Calculated properties

[B2GP-PLYP-D3(BJ)//ωB97X-D3(BJ)] gaseous Ru(PhEt)(C4H6), name: (butadiene)(ethylbenzene)ruthenium (remark: not checked against measurements): vertical ionization energy = 7.07 eV, adiabatic ionisation energy = 6.48 eV
[r²SCAN on r²SCAN+rVV10 geometries] am-SiO2 with a surface OH concentration of 4.1 per nm², reacted Zr(NEtMe)4 (turned into C12H34N4Zr (with H2 from the slab, on O)), coverage = 0.69/nm2 (remark: one small patch, and a learned potential made the glass; the surface is metastable, as it has a lower form; other products may be lower): ΔVL on adsorption with respect to the adsorbate-free substrate = -1.48 eV
[r²SCAN on r²SCAN+rVV10 geometries] clean Cu(100), surface Cu atom (bonded to 8 Cu, and to Mo of the adsorbate; level with the adsorbate-free surface's top heavy atom) beside reacted MoO2Cl2 (split into ClMoO2 (on Cu) and Cl (on Cu)), coverage = 0.99/nm2 (remark: other products may be lower): Bader charge on Cu in the ground state = -0.17 e, net Bader charge of the core-ionized copper atom, core-hole charge included = 0.31 e
[ωB97M-V//ωB97X-D3(BJ)] gaseous La(vinyl)Cl, name: chloro(vinyl)lanthanum (remark: not checked against measurements): adiabatic electron affinity (rearranged anion) = 0.79 eV
[DFT (r2SCAN)] low-density a-InGaZnO4 (5.24 g/cm³) with interstitial O, defect charge -1, two Zn–O bonds of 1.95 and 1.95 Å and one In–O bond of 2.11 Å (remark: a learned potential made the glass): atoms-in-molecules (AIM) charge on that oxygen atom = -1.26 e
[transition-state theory on r²SCAN+rVV10] clean Mo(110), reaction [C6H5N]H* + MoCl5 → [C6H5N]MoCl4* + HCl at a full inhibitor layer of aniline (bound by aniline → C6H6N* + ½ H2; 2.6 per nm²), surface cell area 1.54 nm², p = 10 Pa (remark: not checked against measurements; each molecule is taken to wait as the bound ion; the adsorbed precursor is ionized, so this holds only at about one per cell; with estimated vibrations): Arrhenius activation energy at 400 °C, relative to the adsorbed state = 1.76 eV, log10 of the forward prefactor in s⁻¹ at 400 °C, with the adsorbed state as the initial state = 12.0, log10 of the first-order rate constant for reaction of the adsorbed species, in s⁻¹, at 400 °C = -1.2
[B2GP-PLYP-D3(BJ)//ωB97X-D3(BJ)] gaseous Mn(CO)4, name: tetracarbonylmanganese (remark: not checked against measurements; a ground state's spin is unsure; spin-contaminated): vertical ionization energy = 7.89 eV, vertical EA = 1.22 eV
[ωB97M-V//ωB97X-D3(BJ)] the gas-phase dissociation MoCl5(SMe)⁺ (rearranged) → MoCl4(SMe) + Cl⁺ (remark: not checked against measurements): ΔE_diss(0 K) = 6.34 eV
[r²SCAN-D4/SMD//B3LYP-D4 with no outer waters] the aqueous equilibrium [Ag(H2O)5]⁺ + I⁻ ⇌ [AgI(H2O)] + 4 H2O (remark: the same calculation in ωB97M-V/SMD missed its lab check; the method's mean absolute error on like measurements is 8.8 log units; a structure keeps a stray imaginary mode): binding constant expressed as log10 K at 25 °C = 13.8
[RPBE on rescaled PBEsol geometries] Ru-Al compound RuAl (Pm-3m, cubic), step along [010] on the Al-ended (100) surface, unreconstructed, one layer high, from the vicinal (501) surface with terraces 14.9 Å wide, second lowest-energy edge termination in PBEsol at midway chemical potentials, whose least coordinated atom is Al with 8 neighbours, with 0.5 fewer Al atoms per period than the crystal and its terraces would have (remark: such dipoles came out smaller than the few measured ones): step dipole moment per repeat unit (positive when it reduces the work function) = -0.606 D
[r²SCAN + spin-orbit coupling + Boltzmann transport with a constant relaxation time] Lu2Ni3Si5 (lutetium nickel silicide) (Ibam, orthorhombic), r2SCAN-relaxed structure, c < a < b (remark: the same calculation in r2SCAN missed its lab check on Hall coefficients for a constant mean free path): ordinary Hall coefficient R0 at 295 K in a weak field parallel to a (negative for electron-like carriers) = 10.2 ×10⁻¹⁰ m³/C, ordinary Hall coefficient for B ∥ b and ωcτ ≪ 1 at 295 K (RH < 0 for electrons) = 9.35 ×10⁻¹⁰ m³/C, 295 K low-field ordinary Hall coefficient (B along c, electrons negative, holes positive) = 13.4 ×10⁻¹⁰ m³/C, ordinary Hall coefficient R0 in the weak-field limit at 295 K, averaged over directions (negative for electron-like carriers) = 11.0 ×10⁻¹⁰ m³/C
[DFT (r2SCAN)] amorphous mixed oxide of indium, gallium and zinc in the atomic proportions 5:1:3, Zn atom (bonded to 4 O; 2.98 Å from the defect) at an O vacancy (charge +2; the missing O was bonded to 2 In and 2 Zn; nearest metals In at 2.4 Å, Zn at 2.5 Å, Zn at 2.5 Å, In at 2.7 Å and Zn at 3.0 Å) (remark: such values missed their lab check; a learned potential made the glass): ⁶⁷Zn NMR quadrupolar coupling parameter C_Q = 15.3 MHz, electric-field-gradient (EFG) asymmetry η = 0.23
[DFT (LDA)] antiparallel-stacked ZrSe2 bilayer (interlayer sliding, AbC AcB → AbC BaC), layers pressed together at 4 GPa, registry given from bottom to top, anions as capital letters (remark: not checked against measurements): monolayer 2D elastic constant C11 = 70.2 N/m, monolayer 2D elastic constant C12 = 13.5 N/m
[RPA@PBEsol//r²SCAN+rVV10] AlMe3 adsorbed on bare anatase TiO2(101), coverage 0.86 × 10¹⁴ cm⁻², molecular state (remark: not checked against measurements; counts from the monomer, though the vapour can be largely dimers): adsorption energy (negative if bound) = -1.34 eV
[hybrid DFT (HSE06)] bixbyite In2O3, carbon interstitial migration, path: the lowest for long-range travel, charge +4 (remark: not checked against measurements): Em = 1.81 eV
[rev-vdW-DF2] the reaction Al(Me-amd)(CH3)2* → Al(Me-amd)(CH3)* + CH3* on Ru(10-11), Me-amd: N,N'-dimethylacetamidinate (remark: the saddle is mainly another motion than the bond's breaking): Al-C bond length in the transition state (breaking bond) = 2.33 angstrom, absolute value of the transition-state imaginary frequency, frozen slab = 99 cm^-1, net Bader charge on the adsorbate in the activated complex = -0.02 e, ZPE correction to the forward barrier = 0.00 eV
[r²SCAN+rVV10] GaN with 4.17% cation-site B doping in the layered-hexagonal (h-BN-type) phase, layers held planar, lattice-matched in plane to wurtzite (0001), biaxially strained by 0%, one SQS supercell (Ga46B2N48) (remark: not checked against measurements): energy referenced to the wurtzite film = 538.9 meV per formula unit
[ωB97X-V] reactant complex of the gas-phase ligand exchange Ni(tmeda)Cl2 + Si2H6 → NiH(tmeda)Cl + SiH3SiH2Cl, triplet; tmeda: tetramethylethylenediamine: nickel–chlorine distance for the bond that the reaction cleaves = 2.26 angstrom, Mayer bond order of the Ni–Cl bond broken in the reaction = 0.76, silicon–hydrogen distance for the bond that the reaction cleaves = 1.49 angstrom, Mayer bond order of the Si–H bond broken in the reaction = 0.86, r(Ni–H) for the bond made in the reaction = 2.42 angstrom, Mayer bond order of the Ni–H bond formed in the reaction = 0.09
[r²SCAN-D4//ωB97X-D3(BJ)] gas-phase dissociative ionization e⁻ + SeMe(vinyl) → Se(vinyl)⁺ (rearranged) + CH3 + 2 e⁻ (remark: not checked against measurements; a ground state's spin is unsure): thermodynamic threshold energy at 0 K = 10.89 eV
[r²SCAN+rVV10 on rescaled rev-vdW-DF2 geometries] substitutional B (Si site, 1.4 Å deep) in Si-terminated RhSi(011) (MnP prototype), shortest axis b, longest axis c (remark: the same calculation in rev-vdW-DF2 missed its lab check on pure metals): B-on-Si defect formation energy E_f (chemical potentials: gas-phase BH3 − 3/2 H2 for B, elemental solid for Si) = 0.80 eV, segregation energy ΔE_seg referenced to a like site 4.2 Å beneath the surface (negative values favour this site) = -0.14 eV
[r²SCAN+rVV10//rev-vdW-DF2] the reaction Mo(PF3)* → Mo* + PF3* on Si-terminated Mo3Si(110) (remark: this method puts whole depositions too far uphill): surface reaction energy ΔE, each adsorbate in its own cell = -0.06 eV
[LAK on r²SCAN geometries] amorphous In-Ga-Zn oxide (In:Ga:Zn = 2:1:2), Zn atom (bonded to 4 O; 3.38 Å from the defect) at an O vacancy (charge 0; the missing O was bonded to 1 In, 1 Ga and 2 Zn; nearest metals Zn at 1.6 Å, Ga at 1.8 Å, Zn at 1.8 Å, In at 2.9 Å and Zn at 3.4 Å) (remark: such values missed their lab check; a learned potential made the glass): ⁶⁷Zn NMR quadrupolar coupling parameter C_Q = 37.0 MHz
[DFT (r2SCAN)] C-type Sc2O3, carbon at the oxygen position (remark: the spin is unsure): number of unpaired electrons in the +4 charge state = 0.0, number of unpaired electrons in the +3 charge state = 1, number of unpaired electrons in the +2 charge state = 2, number of unpaired electrons in the +1 charge state = 1, number of unpaired electrons in the 0 charge state = 0.0, number of unpaired electrons in the -1 charge state = 1
[HSE06 on r²SCAN+rVV10 geometries] isolated slab with 8 metal-atom layers built from bulk P21/c ZrO2 in the (-101) orientation, under +1.5% biaxial strain, clean surfaces (remark: not checked against measurements; the k-mesh can miss a band edge): mean electron affinity χ of the two faces, referenced to the bulk conduction band minimum = 1.96 eV
[ωB97M-V/SMD//B3LYP-D4] the aqueous cleavage of the Si-O bond of Si(OSiH3)3-OH (a cluster model of SiO2) by HF with acetic acid, 3 further explicit waters, etchant at 1 mol/L, its parts already together, associative path (remark: this method missed its lab check): gas-phase electronic energy term in the Gibbs free energy barrier ΔG‡ at 25 °C = -26.1 kJ/mol, implicit-solvent correction to the activation free energy at 25 °C = -2.2 kJ/mol, ZPE correction to the activation free energy at 25 °C = 14.3 kJ/mol, thermal contribution to the activation enthalpy (excluding zero-point energy) at 25 °C = -5.4 kJ/mol, entropic barrier −TΔS‡ at 25 °C = 72.0 kJ/mol
[PBEsol (partly with r²SCAN force constants) + T-matrix and Boltzmann transport] zinc-blende InP (F-43m, cubic), aluminum at the indium position, 1e20 neutral defects per cm³ at 300 K, in the relaxation time approximation (remark: the same calculation in r2SCAN missed its lab check): phonon frequency f_50 at 50% of the accumulated κph = 1.2 THz, phonon MFP at 50% thermal conductivity accumulation = 470 nm
[harmonic transition-state theory on optB88-vdW//rev-vdW-DF2] surface reaction SiH3SiHSiH3(ad) → SiH3SiH(ad) + SiH3(ad) on Si-terminated TiSi2(021) (C49 phase, axis order a < c < b) (remark: the same calculation in rev-vdW-DF2 missed its lab check on barriers; the saddle has no imaginary mode on a rigid slab): log10 of the forward rate constant in s⁻¹ at 200 °C = 7.7, log10 of the forward rate constant in s⁻¹ at 300 °C = 8.6, log10 of the forward rate constant in s⁻¹ at 400 °C = 9.2, common logarithm of the rate constant of the back reaction in s⁻¹ per site, at 300 °C and unit coverages = 5.2
[r²SCAN+rVV10] CH4 on unpassivated hexagonal La2O3(0001), coverage 0.83 × 10¹⁴ cm⁻², molecular state: E_def(surface) = 0.00 eV, adsorbate preparation energy = 0.00 eV, interaction energy (E_int) of the distorted fragments, adsorbate and surface = -0.21 eV, change in nonlocal dispersion energy on adsorption = -0.11 eV, change in zero-point energy upon adsorption = 0.03 eV, highest normal-mode wavenumber of the adsorbate in the harmonic approximation = 3139 cm^-1
[DFT (r2SCAN)] amorphous In-Zn-O with In:Zn = 1:1, O atom (bonded to 1 In and 2 Zn; 3.58 Å from the defect) at an O vacancy holding one H (charge -1; as H on metal; the missing O was bonded to 1 In and 3 Zn; nearest metals Zn at 1.8 Å, Zn at 2.1 Å, In at 2.2 Å, Zn at 2.4 Å and Zn at 3.3 Å) (remark: such values missed their lab check; a learned potential made the glass; it may ionize in a larger cell; metals trap two of the electrons, and in HSE06 such forms are almost never as stable as charge +1): ¹⁷O quadrupolar coupling constant C_Q = 2.86 MHz, electric-field-gradient (EFG) asymmetry η = 0.68
[r²SCAN+rVV10] α-PbO2 phase of TiO2 with 1 Er substituting for Ti and 1 F for O per 8-formula-unit cell, most favorable arrangement found, P1 symmetry, no external stress (remark: not checked against measurements; the α-PbO2-type cell's phonons weren't tested): min(a, b, c) = 4.638 angstrom, length of the intermediate cell axis = 4.957 angstrom, largest unit cell length = 5.522 angstrom, cell volume divided by the number of formula units = 31.73 Å3, maximum displacement d_max from ideal sites = 0.33 angstrom
[DFT-PBEsol] polar orthorhombic (Pca21) HfO2 with Ca on 3.12% of the cation sites and compensating vacancies on 1.56% of the O sites, epitaxially strained to the (001) plane of the polar phase at +1% biaxial strain, in its own lowest-energy orientation, single Hf31CaO63 SQS (remark: not checked against measurements): energy difference from the polar Pca2_1 film, E − E_film(Pca2_1) = -5.5 meV per formula unit
[PBE0-D3(BJ)//ωB97X-D3(BJ)] the gas-phase dissociative electron attachment e⁻ + SiMe(OEt)2 → Si(OEt)2⁻ + CH3 (remark: not checked against measurements): thermodynamic threshold energy at 0 K = 1.92 eV